{"formula": "Nb₄Ba₃O₁₂", "sg": "P4/mmm, No. 123", "xc": "PBEsol", "crystallographic density D_x [g/cm^3]": 6.18, "density of states at the Fermi level [per eV per atom]": 0.18}
{"formula": "CrFeMgO₄", "sg": "Imma, No. 74", "xc": "PBE", "crystallographic density D_x [g/cm^3]": 4.44, "decomposition energy (negative if stable) [meV/atom]": -12, "E_coh [eV atom⁻¹]": 5.26}
{"formula": "TlSe (thallium monoselenide)", "sg": "Fm-3m, No. 225", "xc": "r2SCAN+rVV10", "crystallographic density D_x [g/cm^3]": 8.85, "decomposition energy (negative if stable) [meV/atom]": 30, "E_coh [eV atom⁻¹]": 2.87, "density of states at the Fermi level [per eV per atom]": 0.54, "lab value": "TlSe (tetragonal, I4/mcm): density = 8.15 g/cm³"}
{"formula": "NiCu₃KO₆", "sg": "R-3m, No. 166", "xc": "r2SCAN", "crystallographic density D_x [g/cm^3]": 3.66, "E_coh [eV atom⁻¹]": 4.04, "density of states at the Fermi level [per eV per atom]": 0.54}
{"formula": "La4Fe3O12", "sg": "P-1", "xc": "r2SCAN", "crystallographic density D_x [g/cm^3]": 6.38, "decomposition energy (negative if stable) [meV/atom]": -24, "E_coh [eV atom⁻¹]": 6.08}
{"formula": "Au₃CuS₂", "sg": "P-1, No. 2", "xc": "r2SCAN", "crystallographic density D_x [g/cm^3]": 8.85, "decomposition energy (negative if stable) [meV/atom]": 24, "E_coh [eV atom⁻¹]": 3.47}
{"formula": "CrS (chromium(II) sulfide)", "sg": "F-43m, No. 216", "xc": "r2SCAN", "crystallographic density D_x [g/cm^3]": 3.43, "decomposition energy (negative if stable) [meV/atom]": 197, "E_coh [eV atom⁻¹]": 3.92, "density of states at the Fermi level [per eV per atom]": 0.60, "lab value": "CrS (phase not stated): density = 4.09 g/cm³, cohesive energy = 824 kJ/mol (heats of formation)"}
{"formula": "Ga₁₀FeLa₂", "sg": "I4/mmm, No. 139", "xc": "r2SCAN", "crystallographic density D_x [g/cm^3]": 6.83, "decomposition energy (negative if stable) [meV/atom]": -3, "E_coh [eV atom⁻¹]": 3.61, "density of states at the Fermi level [per eV per atom]": 0.24}
{"formula": "TaHfCsO₅", "sg": "P2₁/m, No. 11", "xc": "r2SCAN", "crystallographic density D_x [g/cm^3]": 6.81, "E_coh [eV atom⁻¹]": 6.83}
{"formula": "Be₃AsP", "sg": "I2₁2₁2₁, No. 24", "xc": "r2SCAN", "crystallographic density D_x [g/cm^3]": 3.17, "decomposition energy (negative if stable) [meV/atom]": 3, "E_coh [eV atom⁻¹]": 3.78}
{"formula": "CrLi₂O₃", "sg": "Fddd, No. 70", "xc": "r2SCAN", "crystallographic density D_x [g/cm^3]": 3.79, "decomposition energy (negative if stable) [meV/atom]": 17, "E_coh [eV atom⁻¹]": 4.79}
{"formula": "MgCoF6", "sg": "R-3", "xc": "r2SCAN+U", "crystallographic density D_x [g/cm^3]": 3.66, "decomposition energy (negative if stable) [meV/atom]": -22}
{"formula": "Os₃C₄O₄I₈", "sg": "C2/m, No. 12", "xc": "r2SCAN+D3", "crystallographic density D_x [g/cm^3]": 5.39, "density of states at the Fermi level [per eV per atom]": 0.19}
{"formula": "TlLiPo", "sg": "R-3m, No. 166", "xc": "r2SCAN+rVV10", "crystallographic density D_x [g/cm^3]": 7.25, "decomposition energy (negative if stable) [meV/atom]": 52, "E_coh [eV atom⁻¹]": 2.70}
{"formula": "MoLaN₃H₂", "sg": "P4mm, No. 99", "xc": "r2SCAN", "crystallographic density D_x [g/cm^3]": 6.27, "E_coh [eV atom⁻¹]": 4.69, "density of states at the Fermi level [per eV per atom]": 0.34}
{"formula": "Mn2VO4", "sg": "Cm", "xc": "r2SCAN+U", "crystallographic density D_x [g/cm^3]": 4.75, "decomposition energy (negative if stable) [meV/atom]": 75}